Calculated properties

We ran rev-vdW-DF2 on an ordered monolayer of the phosphonic acid C18H39O3P (R-PO(OH)2 → RPO3H* + ½ H2, R = octadecyl) on clean θ-TaN(0001) (Ta-terminated) (4.48 molecules per square nanometre, with 1 in the computational cell) (remark: not checked against measurements) and found that its work function of the bare surface is 5.30 eV.
When an ordered monolayer of the thiol C12H10S (R-SH → RS* + ½ H2, R = biphenyl-4-yl) on bare (111)-oriented iridium surface (4.49 molecules per square nanometre, with 2 in the computational cell) is calculated with optB88-vdW on rev-vdW-DF2 geometries (remark: not checked against measurements; noisy by about 0.05 eV), the work function of the bare surface is 5.77 eV.
When an ordered monolayer of the thiol C6H5F9S (R-SH → RS* + ½ H2, R = 1H,1H,2H,2H-perfluorohexyl) on bare Al(111) (2.9 molecules per nm², 1 per cell) is calculated with r²SCAN+rVV10 on rev-vdW-DF2 geometries (remark: not checked against measurements), the work function of the bare surface is 4.14 eV.